Computed values

[r2SCAN+rVV10] Pm2AsS in I4_1/amd: volume per atom = 24.8 Å³/atom
[r2SCAN+U] NiMnF6 in C2/m: formation energy from the elements = -2.45 eV atom⁻¹
[GGA-PBE] theta-Al2O3: D_calc = 3.51 g cm⁻³, E_hull (compound itself excluded from the hull) = 9 meV atom⁻¹, atomisation energy per atom = 6.22 eV atom⁻¹ [lab value: density = 3.56 g/cm³ (θ, monoclinic); Al2O3 (phase not stated): cohesive energy = 3076 kJ/mol (298.15 K, enthalpy of atomisation at 298 K)]
[r2SCAN+rVV10] Tl3BiTe3 in R3m: net magnetization = 0.00 μB per atom
[r²SCAN] NaMn2CuAs2 in P4/nmm: volume per atom = 18.5 Å³/atom
[r2SCANh] RbIn5S8 in C2/m: calculated minimum vertical gap between the valence and conduction bands = 2.62 eV, D_calc = 4.53 g cm⁻³, E_hull (compound itself excluded from the hull) = 1 meV atom⁻¹
[r2SCAN+rVV10] CsNb2Cl5 in I4mm: formation energy from the elements = -1.18 eV atom⁻¹
[r2SCAN+rVV10] Na2AgBi in Cmcm: calculated minimum vertical gap between the valence and conduction bands = 0.89 eV